[GFN1-xTB (tight binding)] Ga2PAs [P3m1], +2.4% biaxial strain in the (0001) plane: lowest optical phonon at the zone centre (negative if imaginary) = 59.94 cm⁻¹